Simulation summary

Nb4IrPd3Si4 (Pm), neutral Si vacancy (site 4 of 4), 24-atom cell by r²SCAN -> average outward relaxation of the first-neighbor shell around the defect -0.075 Å, largest atomic shift in the host crystal 0.174 Å